First-principles data

PET-OMat-S (machine-learned potential) gives the (110) facet of α-Th (slab thickness = 7.0 Å) a surface energy of 1.15 J/m2.

PET-OMAD-S (machine-learned potential) gives the (010) facet of Ga5As4Sb (space group Imm2, No. 44) (slab thickness = 10.2 Å) a surface energy of 0.62 J/m2.

PBEsol gives the (010) surface of NiAl3 (space group C2/m) (6.9 Å film) a surface energy of 1.35 J/m2.

WC predicts that the (100) facet of marcasite-type FeSe2 (slab thickness = 7.1 Å) (remark: doubtful: it includes the strain energy of another functional's geometry) has a surface energy of 1.72 J/m2.

PBEsol predicts that the (010) facet of Sc2YLaO6 (space group Cm, No. 8) (slab thickness = 6.9 Å) has a surface energy of 1.20 J/m2.

SevenNet-l3i5 (machine-learned potential) gives the (110) facet of MgNi (space group Pm-3m, No. 221) (slab thickness = 12.8 Å) a surface energy of 1.03 J/m2.

PBE+D3(BJ) gives the (11-20) facet of LiNa3S4 (space group P-6m2, No. 187) (slab thickness = 6.5 Å) (remark: doubtful: it includes the strain energy of another functional's geometry) a surface energy of 0.56 J/m2.

PET-MAD-S 1.6+D3(BJ) (machine-learned potential) gives the (10-10) surface of InAlO3 (space group P63/mmc) (8.5 Å film) a surface energy of 1.35 J/m2.

AM05 gives the (001) surface of FeB-type TiSi (space group Pnma) (7.5 Å film) (remark: doubtful: it includes the strain energy of another functional's geometry) a surface energy of 2.77 J/m2.

r2SCAN predicts that the (11-20) surface of GeSb2Se4 (space group R-3m) (9.6 Å film) (remark: doubtful: it includes the strain energy of another functional's geometry) has a surface energy of -0.15 J/m2.

r2SCAN predicts that the (11-20) facet of Al2AsSb (space group P3m1, No. 156) (slab thickness = 8.4 Å) has a surface energy of 0.59 J/m2.

PBE predicts that the (11-20) facet of NbSiC2 (space group P63mc, No. 186) (slab thickness = 6.4 Å) (remark: doubtful: it includes the strain energy of another functional's geometry) has a surface energy of 1.45 J/m2.

PET-OMat-S (machine-learned potential) gives the (11-20) facet of Cd2CaP2 (space group P-3m1, No. 164) (slab thickness = 6.5 Å) a surface energy of 0.73 J/m2.

PBE gives the (010) facet of NbTiSi4 (space group Amm2, No. 38) (slab thickness = 3.5 Å) (remark: doubtful: it includes the strain energy of another functional's geometry) a surface energy of 2.04 J/m2.

vdW-DF-cx predicts that the (100) facet of ZrCo2Si2 (space group I4/mmm, No. 139) (slab thickness = 5.6 Å) (remark: doubtful: it includes the strain energy of another functional's geometry) has a surface energy of 3.07 J/m2.

PET-OMat-S (machine-learned potential) predicts that the (010) facet of ZnSiPAs (space group Cc, No. 9) (slab thickness = 3.9 Å) has a surface energy of 0.57 J/m2.

PBE+D3(BJ) gives the (11-20) facet of GePbCSn (space group R3m, No. 160) (slab thickness = 8.1 Å) a surface energy of 0.80 J/m2.

PW91 gives the (001) facet of Cu2Ni (space group I4/mmm, No. 139) (slab thickness = 10.6 Å) a surface energy of 1.85 J/m2.

PET-OMat-S (machine-learned potential) predicts that the (001) surface of Ti2CrN3 (space group Immm) (8.8 Å film) has a surface energy of 2.35 J/m2.

r2SCAN gives the (010) facet of IrYC2 (space group Amm2, No. 38) (slab thickness = 11.6 Å) (remark: doubtful: it includes the strain energy of another functional's geometry) a surface energy of 2.09 J/m2.

LDA gives the (100) facet of Pb2SSe (space group P4/nmm, No. 129) (slab thickness = 6.4 Å) (remark: doubtful: it includes the strain energy of another functional's geometry) a surface energy of 0.53 J/m2.

EAM (force field) gives the (010) facet of AgAu3 (space group C2/m, No. 12) (slab thickness = 4.3 Å) a surface energy of 1.16 J/m2.

SevenNet-0+D3(BJ) (machine-learned potential) predicts that the (010) surface of HfZrO4 (space group P21/m) (7.1 Å film) has a surface energy of 1.36 J/m2.

SevenNet-l3i5 (machine-learned potential) predicts that the (0001) surface of Mo3TlTe3 (space group P63/m) (11.5 Å film) has a surface energy of 0.56 J/m2.

PET-MAD-S 1.6 (machine-learned potential) gives the (11-20) facet of AgHF2 (space group R-3m, No. 166) (slab thickness = 5.5 Å) a surface energy of 0.28 J/m2.

PBE predicts that the (010) facet of Ba6SiGeI4 (space group Fdd2, No. 43) (slab thickness = 3.6 Å) has a surface energy of 0.29 J/m2.

PBE+D3(BJ) gives the (11-20) facet of AlAg (space group R-3m, No. 166) (slab thickness = 7.3 Å) (remark: doubtful: it includes the strain energy of another functional's geometry) a surface energy of 1.34 J/m2.

PET-OMAD-S (machine-learned potential) gives the (100) facet of Hf3Ge2 (space group P4/mbm, No. 127) (slab thickness = 7.1 Å) a surface energy of 2.16 J/m2.

r2SCAN predicts that the (001) surface of Ti2MoSi6 (space group C222) (19.4 Å film) has a surface energy of 2.07 J/m2.

PET-MAD-S 1.6 (machine-learned potential) gives the (001) facet of FeSi-type OsSi (space group P213, No. 198) (slab thickness = 4.7 Å) a surface energy of 2.82 J/m2.

PBE predicts that the (11-20) facet of MgGeN2 (space group R3m, No. 160) (slab thickness = 9.6 Å) (remark: doubtful: it includes the strain energy of another functional's geometry) has a surface energy of 1.11 J/m2.

revPBE gives the (10-10) surface of CoAl (space group R-3m) (3.9 Å film) (remark: doubtful: it includes the strain energy of another functional's geometry) a surface energy of 1.77 J/m2.